Simulation summary

Calculations on oxygen vacancy with 2 incorporated hydrogen atoms near the interface of amorphous Al2O3 on amorphous SiO2 (z = 1.7 Å into amorphous SiO2, with z = 0 at interface 1) with r²SCAN (remark: one site in one model; one charge is only metastable; the same calculation in HSE06 missed its lab check) yield a thermodynamic charge-state transition energy (+2/+1) measured from the valence band top of amorphous Al2O3 of 4.50 eV.